{"compound": "ZrRhSi", "space_group": "P-62m, no. 189", "method": "DFT (r2SCAN)", "interband ε2 (0.5 eV)": 35, "interband ε2 (0.75 eV)": 31, "interband ε2 (1 eV)": 22, "interband ε2 (1.25 eV)": 25, "interband ε2 (1.5 eV)": 26, "interband ε2 (2 eV)": 22}
{"compound": "CrFe2Zn", "space_group": "Cmmm", "method": "DFT (r2SCAN)", "interband ε2 (3 eV)": 18, "interband ε2 (5 eV)": 8.1}
{"compound": "La3MgC4", "space_group": "C2/m, no. 12", "method": "DFT (r2SCAN)", "interband ε2 (3 eV)": 5.9, "interband ε2 (5 eV)": 6.0}
{"compound": "TaNiSe3", "space_group": "Ama2", "method": "r2SCAN+rVV10", "interband ε2 (3 eV)": 8.1, "interband ε2 (5 eV)": 5.7}
{"compound": "Mg2Pt3Al5", "space_group": "Cmc21, no. 36", "method": "DFT (r2SCAN)", "interband ε2 (3 eV)": 9.0, "interband ε2 (5 eV)": 6.3}
{"compound": "Y2Cu2SnSi", "space_group": "P-6m2", "method": "DFT (r2SCAN)", "interband ε2 (3 eV)": 8.7, "interband ε2 (5 eV)": 10}
{"compound": "Sc2Ir3Ga", "space_group": "P63/mmc", "method": "DFT (r2SCAN)", "interband ε2 (3 eV)": 18, "interband ε2 (5 eV)": 7.4}
{"compound": "Ca2Zn4Ga3Ge", "space_group": "P-4m2", "method": "DFT (r2SCAN)", "interband ε2 (3 eV)": 18, "interband ε2 (5 eV)": 5.7}